crystal	system	theory	remark	d_H-O (new bond, product state) [Å]	d_O-Si (new bond, product state) [Å]
methylated a-SiO2 (SiOCH model) with 2.8 Si-CH3 and 1.4 OH per nm²	reaction PhCOOH → C7H5O2* + H* (by O-H scission, opening one of the surface's Si-O bonds; PhCOOH = benzoic acid), supercell area of 1.45 nm²	r2SCAN+rVV10	one patch of a glass that a learned potential made; the slab may have a lower form	0.99	1.69